First-principles data

At the ωB97M-V//r2SCAN+rVV10 level, the reaction Mo(PhEt)2 → Mo(PhEt)* + PhEt (with further changes of bonds; Mo(PhEt)2 = bis(ethylbenzene)molybdenum) on Si(100)-(2×1), with one H on each dimer atom (1.18 nm² cell) (remark: not checked against measurements; a structure isn't fully relaxed; other bonds change too) shows a ΔE, separated reactants → separated products of -0.19 eV.
At the r2SCAN level, an O atom (of a hydroxyl; neighbours In at 2.14 Å (which has 6 O), In at 2.17 Å (5 O); H at 0.967 Å; 0.97 Å from the defect) at interstitial H (charge +1; as a hydroxyl; nearest metals In at 2.6 Å, In at 2.7 Å, Ga at 3.0 Å, Ga at 3.1 Å and Zn at 3.1 Å) in low-density amorphous InGaZnO4 (5.24 g/cm³) (remark: such values missed their lab check; a learned potential made the glass) shows a ¹⁷O quadrupole coupling C_Q (eQV_zz/h) of -7.12 MHz and an asymmetry parameter of the nuclear quadrupole interaction of 0.18.
At the CCSD(T)//ωB97X-D3(BJ) level, the gas-phase dissociation BMe(NMe3) → BMe + NMe3 (remark: not checked against measurements) shows a bond cleavage energy at 0 K of 0.56 eV.
According to rev-vdW-DF2, the reaction Ru(dmpd)* → Ru* + dmpd* on Ru(0001) (dmpd: 2,4-dimethylpentadienyl) (remark: this method puts whole depositions too far uphill) has a reaction energy E_rxn, non-interacting separate adsorbates of -0.34 eV.